DFT results

near-interfacial O_i defect in the SiO2-on-4H-SiC(1-100) structure, d = 1.8 Å into 4H-SiC (interface 2), q = +2: 1 C + 1 Si bonded, q = -2: 3 Si bonded by HSE06 (remark: one site in one model) → net spin moment of the cell at charge -2 0.00 μB, nearest-neighbour distance of the O atom (O–Si), q = -2 1.734 Å, atomic charge of O in the intrinsic atomic orbital basis, charge state -2 -0.96 e
interstitial-type N defect near the boundary of non-crystalline Al2O3 on non-crystalline InGaZn4O7, located 1.7 Å inside the amorphous InGaZn4O7 layer from interface 1, coordinated by 1 Al + 2 O at charge +3 and by 1 O + 3 Zn at charge -1 by HSE06 (remark: one site in one model; its depth differs with its charge) → net spin moment of the cell at charge +3 0.00 μB, nearest-neighbour distance of the N atom (N–O), q = +3 1.211 Å, atomic charge of N in the intrinsic atomic orbital basis, charge state +3 0.38 e
an O vacancy with added N near the interface of amorphous SiO2 on amorphous InGaZnO4, 0.3 Å into the amorphous SiO2 from interface 1 by HSE06 (remark: one site in one model; the passivant doesn't stay bonded at the defect; its depth differs with its charge) → net spin moment of the cell at charge +5 0.00 μB, nearest-neighbour distance of the N atom (N–O), q = +5 1.224 Å, atomic charge of N in the intrinsic atomic orbital basis, charge state +5 0.35 e
V_O–2H complex near the interface of a-HfO2 on a-SiO2, 5.5 Å into the a-SiO2 from interface 1 by HSE06 (remark: one site in one model; the passivant doesn't stay bonded at the defect; its depth differs with its charge) → net spin moment of the cell at charge +3 1 μB, largest atomic Hirshfeld spin population, on Si, charge state +3 0.54 μB
an O vacancy near the interface of orthorhombic Hf0.5Zr0.5O2(100) on amorphous Al2O3, 0.1 Å into the orthorhombic Hf0.5Zr0.5O2 from interface 2, at a site bonded to 1 Al + 1 Hf + 1 Zr by HSE06 (remark: one site in one model) → net spin moment of the cell at charge +1 1 μB, shortest Al–Hf separation across the vacancy, charge state +1 3.28 Å, largest atomic Hirshfeld spin population, on Zr, charge state +1 0.27 μB
As_Si at a Si dangling-bond site backed by three Si atoms near the Si(001)/HfO2 interface, 0.6 Å below the upper HfO2/Si(001) interface (interface 1), in the Si by HSE06 (remark: one site in one model) → net spin moment of the cell at charge 0 0.00 μB, nearest-neighbour distance of the As atom (As–Si), q = 0 2.393 Å, atomic charge of As in the intrinsic atomic orbital basis, charge state 0 -0.21 e
interstitial-type O defect near the boundary of non-crystalline ZrO2 on non-crystalline Al2O3, in a-Al2O3 1.2 Å from interface 2, nearest neighbours 1 Al + 1 O + 1 Zr when q = 0, 2 Al + 1 Zr when q = -2 by HSE06 (remark: one site in one model) → net spin moment of the cell at charge -1 1 μB, nearest-neighbour distance of the O atom (O–Al), q = -1 1.901 Å, atomic charge of O in the intrinsic atomic orbital basis, charge state -1 -0.66 e, largest atomic Hirshfeld spin population, on O, charge state -1 0.54 μB
an O vacancy near the interface of amorphous SiO2 on β-Ga2O3(-201), 5.7 Å into the amorphous SiO2 from interface 1, at a site bonded to 2 Si by HSE06 (remark: one site in one model) → net spin moment of the cell at charge +2 0.00 μB, shortest Si-Si distance across the vacancy in charge state +2 4.31 Å
N dangling bond (backed by two Si) with added H near the interface of SiO2 on Si3N4 (model 2), 5.1 Å into the a-Si3N4 from interface 1 by HSE06 (remark: one site in one model) → net spin moment of the cell at charge 0 0.00 μB
O vacancy with 2 H atoms added near the interface between HfO2 and GaN(0001), 0.8 Å inside the a-HfO2 layer, measured from interface 1 with the Ga-face (0001) of GaN by HSE06 (remark: one site in one model; the passivant doesn't stay bonded at the defect) → net spin moment of the cell at charge +3 1 μB, largest atomic Hirshfeld spin population, on Ga, charge state +3 0.35 μB
As-on-Al substitution close to the Al2O3/In0.5Ga0.5As(001) interface, In0.5Ga0.5As cation-terminated, 1.5 Å into the amorphous Al2O3 from interface 1, the upper cation-terminated (001) face of In0.5Ga0.5As against Al2O3, at a site bonded to 4 O by HSE06 (remark: one site in one model) → net spin moment of the cell at charge -2 0.00 μB, nearest-neighbour distance of the As atom (As–O), q = -2 1.733 Å, atomic charge of As in the intrinsic atomic orbital basis, charge state -2 1.28 e
O vacancy in the near-interface region of SiO2 on polar-face Al0.25Ga0.75N, 1.4 Å into amorphous SiO2 from interface 1 (metal-polar Al0.25Ga0.75N(0001)/SiO2), site bonded to 1 Ga and 2 Si by HSE06 (remark: one site in one model) → net spin moment of the cell at charge -2 0.00 μB, shortest Si–Ga separation across the vacancy, charge state -2 2.53 Å
As_Ga centre near the interface of HfO2-capped GaAs(110), 7.1 Å from interface 2 on the GaAs side, lower GaAs (110) abutting HfO2, 4×As coordination by HSE06 (remark: one site in one model) → net spin moment of the cell at charge -1 1 μB, d_min of the As atom (bond to As, q = -1) 2.503 Å, atomic charge of As in the intrinsic atomic orbital basis, charge state -1 0.03 e, largest atomic Hirshfeld spin population, on As, charge state -1 0.29 μB
an O vacancy with added S near the interface of amorphous Al2O3 on β-Ga2O3(-201), 1.1 Å into the amorphous Al2O3 from interface 1 by HSE06 (remark: one site in one model) → net spin moment of the cell at charge 0 0.00 μB, nearest-neighbour distance of the S atom (S–Al), q = 0 2.160 Å, atomic charge of S in the intrinsic atomic orbital basis, charge state 0 -0.38 e
an N vacancy with added 2 F near the interface of Al2O3 on Al0.25Ga0.75N(0001), 1.5 Å into the Al0.25Ga0.75N from interface 1, the Ga face, (0001), of Al0.25Ga0.75N against Al2O3 by HSE06 (remark: one site in one model; the defect moves or rebonds away from this site) → net spin moment of the cell at charge +2 1 μB, largest atomic Hirshfeld spin population, on H, charge state +2 0.52 μB
Si dangling bond with three N back-bonds and added SH near the Si3N4 interface on the polar faces of GaN, 5.1 Å inside the a-Si3N4 layer, measured from interface 2 with the N-face (000-1) of GaN by HSE06 (remark: one site in one model; the passivant also bonds to other atoms; its rebonding leaves an atom further out short of a bond; its depth differs with its charge) → net spin moment of the cell at charge +2 0.00 μB
W_Hf defect near the amorphous HfO2/1L WSe2 interface, a-HfO2 side, 2.7 Å from interface 1, site with 7 O nearest neighbors by HSE06+D3(BJ) (remark: one site in one model) → net spin moment of the cell at charge 0 2 μB, nearest-neighbour distance of the W atom (W–O), q = 0 1.925 Å, atomic charge of W in the intrinsic atomic orbital basis, charge state 0 1.61 e, largest atomic Hirshfeld spin population, on W, charge state 0 1.53 μB
V_Ga near the Al2SiO5/GaN(0001) interface, GaN side of interface 1, the Ga-face (0001) of GaN facing Al2SiO5, 0.8 Å in, 3 N and 1 O neighbours by HSE06 (remark: one site in one model) → net spin moment of the cell at charge -1 2 μB, shortest O–N separation across the vacancy, charge state -1 3.14 Å, largest atomic Hirshfeld spin population, on N, charge state -1 0.77 μB
interstitial H near the SiO2/Si0.5Ge0.5(001) interface, with Si0.5Ge0.5 strained to match Si, 0.6 Å inside a-SiO2 from interface 1, Si coordination number 1 (q = +1) and 1 (q = -1) by HSE06 (remark: one site in one model; its rebonding leaves an atom further out short of a bond) → net spin moment of the cell at charge 0 1 μB, nearest-neighbour distance of the H atom (H–Si), q = 0 1.479 Å, atomic charge of H in the intrinsic atomic orbital basis, charge state 0 -0.15 e, largest atomic Hirshfeld spin population, on Si, charge state 0 0.49 μB
single N atom on freestanding graphene with a pore formed by removing one C₆ ring and replacing the 6 edge atoms with O, TS geometry for crossing the membrane by HSE06-D3(BJ) on r²SCAN+rVV10 geometries (remark: bonds of the sheet break open; the spin state depends on the k-mesh) → magnetic moment from the integrated net spin density 1 μB
one He atom on free-standing graphene with a four-atom hole (one C and its three neighbours), TS geometry for crossing the membrane by rev-vdW-DF2 on r²SCAN+rVV10 geometries (remark: the spin state depends on the k-mesh) → magnetic moment from the integrated net spin density 0.00 μB
H interstitial near the amorphous SiO2/monolayer MoS2 interface, monolayer MoS2, 0.4 Å from interface 2, O CN = 1 at q = +1, S CN = 1 at q = -1 by HSE06+D3(BJ) (remark: one site in one model) → net spin moment of the cell at charge +1 0.00 μB, nearest-neighbour distance of the H atom (H–O), q = +1 0.992 Å, atomic charge of H in the intrinsic atomic orbital basis, charge state +1 0.41 e
regular Hf atom (as a self-trapping site) near the interface of HfO2/SiO2 on Si(110), 1.8 Å into the amorphous HfO2 from interface 3, the second SiO2/HfO2 interface, bonded to 5 oxygen atoms by HSE06 (remark: one site in one model) → net spin moment of the cell at charge 0 0.00 μB
a Si dangling bond (backed by three Si) with added Cl near the interface of SiO2 on Si0.75Ge0.25(001) strained to Si, 0.8 Å into the Si0.75Ge0.25 from interface 2 by HSE06 (remark: one site in one model) → net spin moment of the cell at charge 0 0.00 μB, nearest-neighbour distance of the Cl atom (Cl–Si), q = 0 2.056 Å, atomic charge of Cl in the intrinsic atomic orbital basis, charge state 0 -0.24 e
interstitial O near the interface of ZrO2/SiO2 on Si(001), 0.6 Å into the Si from interface 1, the upper (001) face of Si against SiO2, bonded to 2 Si at charge 0 by HSE06 (remark: one site in one model; the defect moves or rebonds away from this site) → net spin moment of the cell at charge 0 0.00 μB, nearest-neighbour distance of the O atom (O–Si), q = 0 1.611 Å, atomic charge of O in the intrinsic atomic orbital basis, charge state 0 -0.91 e
interstitial-type O defect near the boundary of non-crystalline HfO2 on non-crystalline Al2O3, in amorphous Al2O3, 0.3 Å from interface 2, coordinated by 2 Al and 1 Hf in charge state 0 and by 2 Al and 1 Hf in charge state -2 by HSE06 (remark: one site in one model; the defect moves or rebonds away from this site) → net spin moment of the cell at charge -2 0.00 μB, nearest-neighbour distance of the O atom (O–Al), q = -2 1.741 Å, atomic charge of O in the intrinsic atomic orbital basis, charge state -2 -0.82 e
V_As near the Al0.25Ga0.75As/GaAs(001) interface, with the Al0.25Ga0.75As pseudomorphic, depth 6.4 Å in GaAs from interface 1, 4 Ga nearest neighbours by HSE06 (remark: one site in one model) → net spin moment of the cell at charge +2 1 μB, shortest Ga-Ga distance across the vacancy in charge state +2 4.23 Å, largest atomic Hirshfeld spin population, on Ga, charge state +2 0.21 μB
V_Al near the Al0.25Ga0.75N/GaN(0001) interface, with the Al0.25Ga0.75N pseudomorphic, 1.6 Å into Al0.25Ga0.75N from interface 1, Ga-face (0001) GaN against Al0.25Ga0.75N, site bonded to 4 N by HSE06 (remark: one site in one model; the defect moves or rebonds away from this site) → net spin moment of the cell at charge +3 0.00 μB, shortest N-N distance across the vacancy in charge state +3 1.26 Å
an extra Mo atom in hydrogenated amorphous silicon nitride (SiN:H) with 20% H, charge +2, mean over cells' lowest sites by r2SCAN (remark: the glass is a bond-switching model) → spin moment of the whole cell (N↑ − N↓) 1.5 μB
an extra Ge atom in silicon-rich hydrogenated amorphous silicon nitride (SiN:H) with 13% H, charge 0, mean over cells' lowest sites by r2SCAN (remark: the glass is a bond-switching model) → spin moment of the whole cell (N↑ − N↓) 0.0 μB
N_O near the a-HfO2/a-In3GaZn2O8 interface, mixed Ga/Hf/Zn coordination (1/1/1), 0.5 Å inside a-In3GaZn2O8 from interface 1 by HSE06 (remark: one site in one model) → net spin moment of the cell at charge 0 1 μB, nearest-neighbour distance of the N atom (N–Ga), q = 0 1.865 Å, atomic charge of N in the intrinsic atomic orbital basis, charge state 0 -0.86 e, largest atomic Hirshfeld spin population, on N, charge state 0 0.77 μB
a Si vacancy near the interface of Si2N2O on Si(001), 3.5 Å into the Si from interface 2, at a site bonded to 4 Si by HSE06 (remark: one site in one model; the carrier is trapped on other atoms nearby) → net spin moment of the cell at charge -1 1 μB, shortest Si-Si distance across the vacancy in charge state -1 2.44 Å, largest atomic Hirshfeld spin population, on Si, charge state -1 0.39 μB